DFT results

Formula	Space group	System	Method	Remark	Surface energy [J/m2]
(1 0 1) Sc4HfNi5 surface	No. 123	9.2 Å thick film	SOGGA	doubtful: it includes the strain energy of another functional's geometry	2.12